Simulation summary

Q: What does HSE06 hybrid DFT give for the carbon interstitial (C_i) in the vicinity of the SiO₂–4H-SiC(112̄0) interface (2.5 Å deep in a-SiO₂ from interface 2, coordination 2 O + 1 Si (q = +2), 2 O + 1 Si (q = -2)) (remark: one site in one model; its rebonding leaves an atom further out short of a bond; this method missed its lab check)?
A: The isotropic Si-29 hyperfine coupling of the atom with the most spin (charge state -1) is -606.1 MHz.

Task: estimate the HSE06 hybrid DFT result for a regular Si-Si bond with added NH near the interface of SiO2 on Si(001) (0.2 Å into the amorphous SiO2 from interface 2) (remark: one site in one model; this method missed its lab check).
Answer: isotropic Si-29 hyperfine coupling of the atom with the most spin (charge state +1) -370.7 MHz

Task: estimate the HSE06 hybrid DFT result for an O vacancy near the interface of SiO2 on Si3N4 (model 2) (4.2 Å into the amorphous SiO2 from interface 1, at a site bonded to 2 Si) (remark: one site in one model; this method missed its lab check).
Answer: isotropic Si-29 hyperfine coupling of the atom with the most spin (charge state +1) -1084.7 MHz